Simulation summary

Task: estimate the r2SCAN+rVV10 result for HCl-covered tetragonal SrTiO₃(001), SrO-terminated, at 0.8 HCl per nm², starting from the bare surface (1.21 nm² cell).
Answer: mean Bader charge (added H bonded to 1 O) 0.57 e and mean H-O bond length (added H bonded to 1 O) 0.977 Å

Q: What does r2SCAN+rVV10 give for initially bare ZrN(100), after adsorbing 9.5 O per nm² (0.84 nm² cell) (remark: a rebuilt layer, which a real surface needn't reach; the slab may be too thin)?
A: The mean Bader charge (added O bonded to 3 Zr) is -1.33 e and the mean O-Zr bond length (added O bonded to 3 Zr) is 2.146 Å.

Task: estimate the r2SCAN+rVV10 result for initially bare Ir(100), after adsorbing 3.4 Cl per nm² (1.18 nm² cell).
Answer: mean Bader charge (added Cl bonded to 2 Ir) -0.38 e and mean Cl-Ir bond length (added Cl bonded to 2 Ir) 2.382 Å

Q: What does r2SCAN+rVV10 give for initially bare MgO(100) with 8.5 O per 100 Å² replaced by S (1.41 nm² cell) (remark: a rebuilt layer, which a real surface needn't reach)?
A: The mean Bader charge (added S bonded to 5 Mg, with at least one of those over 0.6 Å above it) is -1.70 e and the mean S-Mg bond length (added S bonded to 5 Mg, with at least one of those over 0.6 Å above it) is 2.452 Å.

Task: estimate the r2SCAN+rVV10 result for AlN(0001), with three F for every four top Al atoms, after replacing 6.0 N per nm² by 3 F each (1.00 nm² cell) (remark: a rebuilt layer, which a real surface needn't reach; the polar slab has an unscreened field).
Answer: mean Bader charge (added F bonded to 2 Al, with at least one of those over 0.6 Å above it) -0.92 e and mean F-Al bond length (added F bonded to 2 Al, with at least one of those over 0.6 Å above it) 1.810 Å

Task: estimate the r2SCAN+rVV10 result for S/TiN(100) with 8.4 S atoms nm⁻² adsorbed on the originally clean surface (0.71 nm² cell) (remark: a rebuilt layer, which a real surface needn't reach; the slab may be too thin).
Answer: mean Bader charge (added S bonded to 3 Ti) -0.91 e and mean S-Ti bond length (added S bonded to 3 Ti) 2.433 Å